First-principles data

| Crystal | Space group | System | Theory | Surface energy averaged over both terminations [J m-2] | Mean direction-averaged surface stress (tensile positive) [N/m] |
|---|---|---|---|---|---|
| La-Pt compound La3Pt4 | R-3 | (10-11) facet, terminated by La over Pt and Pt and, on the other side, terminated by La over Pt | DFT-r2SCAN | 1.17 | 1.1 |
| ScHf3Si4 (scandium hafnium silicide) | Pm | (012) facet, terminated by 2 Si over ScHf and, on the other side, terminated by 2 Si over 2 Hf | DFT-r2SCAN | 1.53 | 1.9 |
| ordered Cd0.2Zn0.8Te0.8Se0.2 (152) | Imm2 | terminated by CdSe over Zn4Te4 and, on the other side, terminated by Zn4Te4 over CdSe | r2SCAN+rVV10 | 0.45 | 0.3 |
| Y8Si11 (yttrium silicide) | Imm2 | (001) facet, terminated by 2 Y over 2 Si and 2 Si and, on the other side, terminated by 2 Y over 2 Si and Si | DFT-r2SCAN | 1.17 | 1.0 |
| TaMo3B2C2 (011) | Amm2 | terminated by B over B and Ta and, on the other side, terminated by Mo over C, Mo and Mo | DFT-r2SCAN | 3.49 | 1.3 |
| ordered AgIn0.5Ga0.5Se2 (101) | I-4 | terminated by Se over In and, on the other side, terminated by Ag over Se and Ag | r2SCAN+rVV10 | 0.48 | 0.1 |
| ZrCoSi (zirconium cobalt silicide) | Pnma | (100) facet, terminated by 2 Zr over Co and, on the other side, terminated by Co over Si | DFT-r2SCAN | 2.42 | 2.1 |
| SrLa3Cr4O12 (strontium lanthanum chromium oxide) | Cm | (001) facet, terminated by SrLaO2 over O and, on the other side, terminated by O over Cr2O2, O and La2O2 | DFT-r2SCAN | 1.41 | 1.9 |
| Heusler PrAu2In (111) | - | terminated by In over Au and, on the other side, terminated by Au over Pr | DFT-r2SCAN | 1.00 | 1.3 |
| YCo4B | P6/mmm | (0001) surface, ending in YCo2 over 3 Co and, on the other side, ending in 3 Co over YB2 | DFT-r2SCAN | 2.16 | 0.6 |
| Mg-Ni-Rh compound Mg2Ni3Rh | R-3m | (10-11) facet, terminated by Ni over Mg and, on the other side, terminated by Mg over Ni2Rh | DFT-r2SCAN | 1.83 | 1.5 |
| InGa2Cl7 (indium gallium chloride) | Pna21 | (001) facet, terminated by Cl over Cl | r2SCAN+rVV10 | 0.16 | 0.1 |
| Co-Ni compound CoNi3 | R-3m | (0001) facet, terminated by Ni over Co and, on the other side, terminated by Ni over Ni and Co | DFT-r2SCAN | 2.06 | 2.2 |
| β′-Mg9Si5 (0001) | - | terminated by half a layer of Si over Mg3Si | DFT-r2SCAN | 0.99 | -0.2 |
| NdCo2B2 (neodymium cobalt boride) | I4/mmm | (001) facet, terminated by Nd over B and, on the other side, terminated by B over 2 Co | DFT-r2SCAN | 1.85 | 0.1 |
| MnInCr4S8 (manganese indium chromium sulfide) | F-43m | (100) facet, terminated by In over Cr2S2 and, on the other side, terminated by Cr2S2 over 2 S | DFT-r2SCAN | 0.69 | 1.6 |
| MnSeO4·5H2O (100) | P-1 | terminated by O over H and SeO2H2 | r2SCAN+U+rVV10 | 0.40 | 0.2 |
| Tb3Co11B4 (terbium cobalt boride) | P6/mmm | (10-11) facet, terminated by TbCo3B over Co and, on the other side, terminated by Co over TbCo2B2 | DFT-r2SCAN | 2.33 | 1.7 |
| MnNb4S8 (manganese niobium sulfide) | P63/mmc | (10-11) facet, terminated by half a layer of S over Mn, 2 S, 2 S and 4 Nb and, on the other side, terminated by half a layer of S over 2 S and 4 Nb | DFT-r2SCAN | 0.88 | 1.1 |
| Y8SiAs4S3 | R-3m | (0001) surface, ending in SiS3 over 4 Y and, on the other side, ending in 4 Y over 4 As | DFT-r2SCAN | 2.00 | 0.0 |
| Ag2CuAsO4 (010) | P1 | terminated by AgO over O and, on the other side, terminated by Ag over CuO | DFT-r2SCAN | 0.61 | -0.8 |
| PtGaO2 (platinum gallium oxide) | R-3m | (10-11) facet, terminated by Pt over O and, on the other side, terminated by O over Ga | DFT-r2SCAN | 2.08 | 1.4 |
| Y3Zr3CuTe2 (yttrium zirconium copper telluride) | P-62m | (0001) facet, terminated by Zr3Te2 over Y3Cu and, on the other side, terminated by Y3Cu over Zr3Te2 | DFT-r2SCAN | 1.31 | 1.4 |
| monoclinic Cu2GeS3 | Cc | (11-1) surface, ending in CuGe over 2 S and CuGe and, on the other side, ending in 2 S over 2 Cu | DFT-r2SCAN | 0.56 | 0.1 |